According to HSE06 ΔSCF on r2SCAN+rVV10 geometries, an N atom (bonded to 2 C and Ti; one of 2 alike) of intact adsorbed Ti(NMe2)4 on bare a-InGaZnO4 surface (at a coverage of 0.86/nm²) (remark: not checked against measurements; one small patch, and a learned potential made the glass; at best metastable, as a reacted form is lower) has a core-level N 1s binding-energy shift (relative to N bonded to 2 C and Ti in gaseous Ti(NMe2)4) of 0.62 eV.